formula; system; theory; remark; result
disordered RuO2 layer on Ru(0001), with 3.8 OH per nm² (a model of ruthenium's native oxide), carrying the product of WF6 → WF5* + F* (with further changes of bonds); reaction WF5* + H2 → WHF4* + HF, in-plane cell area 1.57 nm²; rev-vdW-DF2//r2SCAN+rVV10; "not checked against measurements; its electronic state is in doubt; one patch of a glass that a learned potential made; the precursor's own reaction is doubtful"; "barrier height measured from the adsorbed state 1.51 eV; transition-state energy relative to the separated reactants 1.44 eV; reaction energy to the adsorbed products, relative to the separated reactants 1.15 eV; E(separated products) − E(separated reactants) 1.42 eV; desorption energy of the gaseous by-product 0.27 eV"
TiN(111), with a full layer of O in the places of the next N, and H on one O in three, carrying the product of O-H* + Mo(NMe2)4 → O-Mo(NMe2)3* + HNMe2; reaction Mo(NMe2)3* + H2 → MoH(NMe2)2* + HNMe2, in-plane cell area 0.93 nm²; r2SCAN+rVV10; "not checked against measurements; the precursor's own reaction is doubtful"; "barrier height measured from the adsorbed state 1.73 eV; transition-state energy relative to the separated reactants 1.60 eV; E(separated products) − E(separated reactants) 0.60 eV"
AlN(0001), with NH2 on three in four of the top Al atoms and NH3 on the rest, carrying the product of Ru(PhEt)(Et-chd) → Ru(PhEt)* + Et-chd; reaction Ru(PhEt)* + H2 → Ru(H2)* + PhEt (with the co-reactant's H-H bond parted), in-plane cell area 1.00 nm²; r2SCAN+rVV10; "not checked against measurements; a higher saddle may lie on the way; a lower path may exist; includes a rearrangement of the surface; the polar slab has an unscreened field; the precursor's own reaction is doubtful"; barrier height measured from the adsorbed state 0.95 eV
a-TiO₂/O-Mo(PhEt)(PhEt·H)* with 4.1 OH nm⁻², formed via O-H* + Mo(PhEt)2 → O-Mo(PhEt)(PhEt·H)*; reaction Mo(PhEt)(PhEt·H)* + H2 → MoH(PhEt)* + PhEt·H2, in-plane cell area 1.46 nm²; optB88-vdW//r2SCAN+rVV10; "not checked against measurements; a lower path may exist; one patch of a glass that a learned potential made; other bonds change too; the precursor's own reaction is doubtful"; "barrier height measured from the adsorbed state 0.90 eV; transition-state energy relative to the separated reactants 0.78 eV"
clean Ir(111) surface; "reaction C4H9S* → C4H8 + SH* at a full inhibitor layer of butanethiol (bound by BuSH → C4H9S* + ½ H2; 5.7 per nm²), in-plane cell area 1.59 nm²"; optB88-vdW//r2SCAN+rVV10; "r2SCAN+rVV10 missed its lab check on layers' densities and losses; a structure isn't fully relaxed"; activation energy 1.56 eV
non-crystalline SiO₂ with 4.1 surface OH groups per square nanometer; reaction O-H* + AlH3(NMe3) → O-AlH2(NMe3)* + H2 (AlH3(NMe3) = trihydrido(trimethylamine)aluminium), in-plane cell area 1.45 nm²; ωB97M-V//r2SCAN+rVV10; "r2SCAN+rVV10 missed its lab check on barriers; one patch of a glass that a learned potential made; the slab has a lower form"; "barrier height measured from the adsorbed state 0.57 eV; transition-state energy relative to the separated reactants -0.58 eV"
clean Cu(100) surface; reaction HfCp(NMe2)3 → Hf(C5H5)(NMe2)2* + NMe2* (HfCp(NMe2)3 = (cyclopentadienyl)tris(dimethylamido)hafnium), in-plane cell area 1.01 nm²; RPBE//r2SCAN+rVV10; "r2SCAN+rVV10 missed its lab check on barriers; crowded by its periodic images; the adsorbed molecule has a nearly broken bond"; barrier height measured from the adsorbed state 0.82 eV
amorphous Si3N4 with 4.3 F and 4.3 NH per nm²; reaction N-H* + Ru(PhEt)(Et-chd) → N-Ru(Et-chd)(PhEt·H)* (Ru(PhEt)(Et-chd) = (1-ethyl-1,4-cyclohexadiene)(ethylbenzene)ruthenium), 1.16 nm² cell; optB88-vdW//r2SCAN+rVV10; "r2SCAN+rVV10 missed its lab check on barriers; a higher saddle may lie on the way; a lower path may exist; crowded by its periodic images; its edge-sharing tetrahedra may be unusually reactive; one patch of a glass that a learned potential made; the slab has a lower form"; barrier height measured from the adsorbed state 2.23 eV
amorphous WO3 with 4.1 OH per nm² (a model of tungsten's native oxide), carrying the product of O-H* + Ru(dmbd)(CO)3 → O-Ru(CO)3(dmbd·H)*; reaction Ru(CO)3(dmbd·H)* + H2 → RuH(CO)3* + dmbd·H2, in-plane cell area 1.46 nm²; HSE06-D3(BJ)//r2SCAN+rVV10; "not checked against measurements; a higher saddle may lie on the way; one patch of a glass that a learned potential made"; "barrier height measured from the adsorbed state 0.96 eV; transition-state energy relative to the separated reactants 0.81 eV"
bare tetragonal W2N(001), of the β-Mo2N type; reaction Hf(NMe2)4 → Hf(NMe2)3* + NMe2* (Hf(NMe2)4 = tetrakis(dimethylamido)hafnium), 1.46 nm² cell; r2SCAN+rVV10; "this method missed its lab check on barriers; the saddle may be that of another motion; the slab has a lower form"; "barrier height measured from the adsorbed state 0.52 eV; transition-state energy relative to the separated reactants -4.35 eV"
Si(100)-2×1:Cl, with a single Cl on every dimer atom; reaction Cl* + Si3H8 → SiH3* + SiH2(SiH3)Cl, in-plane cell area 1.18 nm²; r2SCAN+rVV10; "this method missed its lab check on barriers; a higher saddle may lie on the way; a lower path may exist; other bonds change too; the saddle covers only part of the step"; "barrier height measured from the adsorbed state 1.62 eV; transition-state energy relative to the separated reactants 1.32 eV"
hydroxylated monoclinic HfO₂(1̄11) surface with 2.3 terminal and 2.3 bridging OH groups per nm²; reaction O-H* + Ru(tmm)(CO)3 → O-Ru(CO)3(tmm·H)* (Ru(tmm)(CO)3 = tricarbonyl(trimethylenemethane)ruthenium), in-plane cell area 1.31 nm²; ωB97M-V//r2SCAN+rVV10; "r2SCAN+rVV10 missed its lab check on barriers; a lower path may exist; the adsorbed and transition states count from slightly different forms of the surface; the reference surface relaxed to a lower form; the surface rearranged as it relaxed"; barrier height measured from the adsorbed state 1.60 eV
bare Co(0001); reaction Ru(acac)2(CO)2 → Ru(acac)2(CO)* + CO* (Ru(acac)2(CO)2 = bis(acetylacetonato)dicarbonylruthenium), 1.47 nm² cell; r2SCAN+rVV10; "this method missed its lab check on barriers; crowded by its periodic images; the adsorbed molecule has a nearly broken bond"; barrier height measured from the adsorbed state 1.11 eV
Ru(0001) precovered with one monolayer of H in threefold fcc hollows; reaction Ru(dmbd)(CO)3 → Ru(dmbd)(CO)2* + CO* (Ru(dmbd)(CO)3 = tricarbonyl(2,3-dimethylbutadiene)ruthenium), in-plane cell area 1.01 nm²; RPBE//r2SCAN+rVV10; "r2SCAN+rVV10 missed its lab check on barriers; the saddle may be that of another motion"; "barrier height measured from the adsorbed state 1.72 eV; transition-state energy relative to the separated reactants 2.10 eV"
amorphous MoO₃ with 4.1 OH/nm² (model of the native oxide on Mo); "reaction O-H* + MoCl5 → O-MoCl4* + HCl at a full inhibitor layer of bis(dimethylamino)dimethylsilane (bound by SiMe2(NMe2)2 + H* → SiC4H12N* + C2H7N; 2.0 per nm²), in-plane cell area 1.46 nm²"; optB88-vdW//r2SCAN+rVV10; "not checked against measurements; a structure isn't fully relaxed; from a constrained structure, not a true saddle; its electronic state is in doubt; one patch of a glass that a learned potential made"; barrier height measured from the adsorbed state 0.51 eV
W(110) with a (2×1) overlayer of 0.5 ML O in threefold hollow sites; "reaction [C4H9S]* + MoCl5 → Cl* + [C4H9S]MoCl4 at a full inhibitor layer of butanethiol (bound by BuSH → C4H9S* + ½ H2; 5.3 per nm²), in-plane cell area 1.70 nm²"; optB88-vdW//r2SCAN+rVV10; "not checked against measurements; a higher saddle may lie on the way; an inhibitor lifts off the surface, over an unknown barrier; from a constrained structure, not a true saddle; the adsorbed precursor is ionized, so this holds only at about one per cell"; barrier height measured from the adsorbed state 1.68 eV
non-crystalline Al₂O₃ with 7.2 surface OH groups per square nanometer; reaction O-H* + SiPh(OMe)3 → O-SiPh(OMe)2* + MeOH (SiPh(OMe)3 = trimethoxy(phenyl)silane), in-plane cell area 2.22 nm²; optB88-vdW//r2SCAN+rVV10; "r2SCAN+rVV10 missed its lab check on barriers; a higher saddle may lie on the way; an unconfirmed saddle; one patch of a glass that a learned potential made; the saddle may be that of another motion; the slab has a lower form"; "barrier height measured from the adsorbed state 1.22 eV; transition-state energy relative to the separated reactants -0.61 eV"
hydroxylated monoclinic ZrO2(-111), with 4.5 bridging OH per nm², carrying the product of Ru(C6H6)(chd) → Ru(C6H6)* + chd; reaction Ru(C6H6)* + H2 → Ru(H2)* + C6H6 (with the co-reactant's H-H bond parted), 1.33 nm² cell; optB88-vdW//r2SCAN+rVV10; "not checked against measurements; a lower path may exist"; "barrier height measured from the adsorbed state 0.73 eV; transition-state energy relative to the separated reactants 0.56 eV"
Si₀.₅Ge₀.₅(100) with Si–Ge dimers each carrying OH on the Si and H on the Ge, the OH alternating sides along the row; "reaction O-[C3H9Si]* + MoCl5 → O-MoCl4* + [C3H9Si]Cl at a full inhibitor layer of (dimethylamino)trimethylsilane (bound by SiMe3(NMe2) + H* → SiC3H9* + C2H7N; 3.3 per nm²), in-plane cell area 1.22 nm²"; HSE06-D3(BJ)//r2SCAN+rVV10; "not checked against measurements; a higher saddle may lie on the way; an electron may have moved between the precursor and the surface; from a constrained structure, not a true saddle; its electronic state is in doubt; one random arrangement of the alloy"; barrier height measured from the adsorbed state 3.67 eV
Ge(100)-2×1:H, with a single H on every dimer atom; "reaction Ru(EtCp)2 → Ru(EtCp)* + EtCp* (with further changes of bonds; Ru(EtCp)2 = bis(ethylcyclopentadienyl)ruthenium), in-plane cell area 1.28 nm²"; r2SCAN+rVV10; "this method missed its lab check on barriers; a lower path may exist; other bonds change too"; "barrier height measured from the adsorbed state 3.20 eV; transition-state energy relative to the separated reactants 2.54 eV"
bare (001) face of TiSi₂ in the C54 structure (Strukturbericht notation); "reaction C4H12NSi* + H2O → C4H13NSi + OH* at a full inhibitor layer of bis(dimethylamino)dimethylsilane (bound by SiMe2(NMe2)2 → SiC4H12N* + C2H6N*; 1.3 per nm²), in-plane cell area 1.57 nm²"; RPBE//r2SCAN+rVV10; "r2SCAN+rVV10 missed its lab check on layers' densities and losses; the slab has a lower form"; "barrier height measured from the adsorbed state 0.46 eV; transition-state energy relative to the separated reactants 0.37 eV; reaction energy to the adsorbed products, relative to the separated reactants -0.71 eV; E(separated products) − E(separated reactants) -1.23 eV; desorption energy of the gaseous by-product -0.51 eV"
4H-SiC(0001) with 1 ML of OH (one atop each surface Si); reaction O-H* + Ru(PhEt)(Et-chd) → O-Ru(PhEt)(Et-chd·H)* (Ru(PhEt)(Et-chd) = (1-ethyl-1,4-cyclohexadiene)(ethylbenzene)ruthenium), in-plane cell area 0.98 nm²; HSE06-D3(BJ)//r2SCAN+rVV10; "r2SCAN+rVV10 missed its lab check on barriers; a lower path may exist; crowded by its periodic images; on the hexagonally stacked one of this polytype's two terraces"; "barrier height measured from the adsorbed state 2.12 eV; transition-state energy relative to the separated reactants 1.19 eV"
amorphous Ta2O5 with 4.7 OH per nm², carrying the product of O-H* + Mo(NMe2)4 → O-Mo(NMe2)3* + HNMe2 (with further changes of bonds); reaction Mo(NMe2)2(NMe2·H)* + H2 → MoH(NMe2)(NMe2·H)* + HNMe2, in-plane cell area 1.27 nm²; HSE06-D3(BJ)//r2SCAN+rVV10; "not checked against measurements; one patch of a glass that a learned potential made; the precursor's own reaction is doubtful; the slab has a lower form"; "barrier height measured from the adsorbed state 1.13 eV; transition-state energy relative to the separated reactants 0.96 eV; reaction energy to the adsorbed products, relative to the separated reactants -0.16 eV; E(separated products) − E(separated reactants) 0.61 eV; desorption energy of the gaseous by-product 0.77 eV"
OH-terminated wz-CoO(0001), 5.7 bridge-bonded OH per nm², a model for cobalt's native oxide; "reaction C6H11O* + H2 → C6H12O + H* at a full inhibitor layer of 3-hexyne (bound by hexyne + H* → C6H11*; 2.8 per nm²), in-plane cell area 1.40 nm²"; optB88-vdW//r2SCAN+rVV10; "r2SCAN+rVV10 missed its lab check on layers' densities and losses; this method nearly closes the oxide's gap"; "barrier height measured from the adsorbed state 1.05 eV; transition-state energy relative to the separated reactants 0.97 eV; reaction energy to the adsorbed products, relative to the separated reactants 0.91 eV; E(separated products) − E(separated reactants) 1.84 eV; reaction energy including product desorption, relative to the separated reactants, with the surface annealed 1.44 eV; desorption energy of the gaseous by-product 0.93 eV"